DFT results

At the HSE06 level, the (001) surface plane of barium hexafluorostannate (BaSnF₆) (Fm3̄m) (9.1 Å thick layer) shows a theoretical lowest direct band-gap energy E<sub>dir</sub> of 7.731 eV.
According to HSE12, TaMoReSe<sub>6</sub> (Cm) has a theoretical lowest direct band-gap energy E<sub>dir</sub> of 1.603 eV.
According to HISS, a (010) film of CaPb2Te3 (about 10 Å thick) has a theoretical lowest direct band-gap energy E<sub>dir</sub> of 1.933 eV.
At the HSE12s level, the (001) Pb<sub>2</sub>SnS<sub>3</sub> surface (Immm) (12.4 Å thick film) shows a theoretical lowest direct band-gap energy E<sub>dir</sub> of 1.362 eV.
At the HSE06 level, the (110) KAuC<sub>2</sub> surface (P4/mmm) (12.0 Å thick film) shows a theoretical lowest direct band-gap energy E<sub>dir</sub> of 2.926 eV.
According to optB86b-vdW, the (010) AuGaSe<sub>2</sub> surface (Pna2<sub>1</sub>) (8.5 Å thick film) has a theoretical lowest direct band-gap energy E<sub>dir</sub> of 1.791 eV.
According to HISS, a (110)-oriented slab of Ca<sub>3</sub>SnSe<sub>4</sub> (approximately 12 Å thick, {100} in cubic notation, with zinc replacing the outermost calcium) has a theoretical lowest direct band-gap energy E<sub>dir</sub> of 1.191 eV.
According to HSE06+D3, Zr<sub>3</sub>S<sub>5</sub>Te (P31m) has a theoretical lowest direct band-gap energy E<sub>dir</sub> of 1.812 eV.
According to rev-vdW-DF2, a freestanding sheet of γ′-gallium selenide (R-3m) (3-layer stack) has a theoretical lowest direct band-gap energy E<sub>dir</sub> of 1.025 eV. As measured, bulk GaSe (ε, P-6m2) has a smallest direct gap of 2.13 eV (single crystal, 4.2 K, magneto-optical absorption).
According to r2SCAN+D4, the (010) ordered Mg<sub>0.5</sub>Cd<sub>0.5</sub>S<sub>0.25</sub>Te<sub>0.75</sub> surface (Cm) (11.1 Å thick film) has a theoretical lowest direct band-gap energy E<sub>dir</sub> of 2.341 eV.
At the HSE06 level, ordered Ba<sub>0.8</sub>Ca<sub>0.2</sub>Te (R-3m) shows a theoretical lowest direct band-gap energy E<sub>dir</sub> of 2.779 eV.
According to r2SCAN-L, the (110) ordered Ga<sub>0.5</sub>In<sub>0.5</sub>As surface (Pmc2<sub>1</sub>) (10.7 Å thick film) has a theoretical lowest direct band-gap energy E<sub>dir</sub> of 0.958 eV. When bulk Ga0.5In0.5As (alloy, F-43m) is measured, the band gap is 0.75 eV.